DFT results

1. monoclinic TiSn<sub>7</sub>O<sub>16</sub> (space group C2, No. 5): SevenNet-0 (machine-learned potential) excess enthalpy over a mechanical mixture of Pbcn TiO<sub>2</sub> and Pbcn SnO<sub>2</sub> 8.844 meV atom⁻¹